DFT results

SnSe, sheet | HSE | calculated energy gap: 1.24 eV
HgSbNI$_2$ (Amm2) | LAK | calculated energy gap: 1.60 eV
BiSbTe$_3$, ultrathin sheet, +1.5% in-plane biaxial strain | HSE | calculated energy gap: 1.03 eV
lead zirconium oxide (PbZrO$_3$) (Amm2) | HSE06@PBE | calculated energy gap: 3.72 eV
CoFePt$_2$ (P4/mmm) | GGA-PBEsol (remark: not the ground state) | calculated energy gap: 0.00 eV
InGaAl2S6 (R3) | HSE06@PBE | calculated energy gap: 2.20 eV
SnPb2S3 (I4/mmm), +1.5% uniaxial strain along [001], other dimensions held | GGA-PBEsol (remark: doubtful: the gap is so narrow that the bands may be crossed or inverted) | calculated energy gap: 0.02 eV
Si2N2O (Cmc21), +2.4% biaxial strain in the (010) plane, other dimensions held | GGA-PBE | calculated energy gap: 4.57 eV
Fe$_4$RhCo$_3$ (P4/mmm), under an applied pressure of 6 GPa | GGA-PBEsol | calculated energy gap: 0.00 eV
barium aluminum tantalate (Ba$_2$AlTaO$_6$) (Fm$\bar{3}$m) | GW (G₀W₀@PBE) | calculated energy gap: 5.21 eV
ordered Sn$_{0.5}$Si$_{0.5}$HfO$_4$ (Imm2) | HSE06@PBE | calculated energy gap: 4.37 eV
HfSSe (P3m1), -3% uniaxial deformation along [0001] | r²SCAN | calculated energy gap: 0.77 eV
cubic perovskite barium titanium oxide, under uniaxial strain of -3.6% in the [110] direction, other dimensions fixed | TPSS | calculated energy gap: 1.78 eV; vs lab value: unstrained BaTiO3 (Pm-3m): band gap 3.41 eV (thermal gap from high-temperature equilibrium conductivity (above 600 C), conductivity minimum vs PO2)
In4N2PSb (Cm), +1% biaxial strain in the (001) plane | GGA-PBEsol | calculated energy gap: 0.00 eV
ordered Sn$_{0.5}$Si$_{0.5}$O$_2$ (Pnc2), +1.12% shear, axes [001] and [010] | PBE0 | calculated energy gap: 4.54 eV
Ag$_2$CuAl (P3m1), -1.6% uniaxial deformation along [11$\bar{2}$0] | PBE+D3 | calculated energy gap: 0.00 eV